{"formula": "CuNiRhZn", "sg": "F-43m", "case": "(110) face, film 4.1 angstroms in thickness", "xc": "HSE", "net magnetization [Bohr magnetons per atom]": 0.27}
{"formula": "Cu3Ni4", "sg": "I4/mmm", "case": "(100) face, film 4.9 angstroms in thickness", "xc": "r²SCAN", "net magnetization [Bohr magnetons per atom]": 0.39}
{"formula": "FeIr3Ru", "sg": "C2/m", "xc": "HSEsol", "net magnetization [Bohr magnetons per atom]": 0.72}
{"formula": "full-Heusler Co2SnTi", "xc": "GGA-PBEsol", "net magnetization [Bohr magnetons per atom]": 0.50, "lab value": "saturation moment per atom 0.5 μB (L2_1 Heusler)"}